With r²SCAN+rVV10, we obtain for one Sc atom on free-standing graphene with a four-atom hole (one C and its three neighbours) whose 6 rim atoms each carry one H (where it lands) a shortest Sc-H distance of 2.27 Å.